Formula  Symmetry  Method  Result
Br3HSn  P2_1/c, no. 14  r2SCAN+rVV10  energy above hull 47 meV/atom; cohesive energy 2.62 eV/atom; density 4.14 g/cm³; formation energy with spin-orbit coupling -0.568 eV/atom
O12PbPu3Rb2  R-3m, no. 166  r²SCAN  calculated least direct gap 1.16 eV; calculated band gap with spin-orbit coupling 0.76 eV
RbClF2  P63/mmc  r²SCAN  mean Bader charge (Rb) 0.93 e; mean Bader charge (Cl) 0.27 e; mean Bader charge (F) -0.60 e
Cs3LaS6Y2  C2/m, no. 12  r2SCAN+rVV10  electron mass (at 6° from the normal to the ab plane) 0.59 m_e; electron mass (across that direction) 0.50 m_e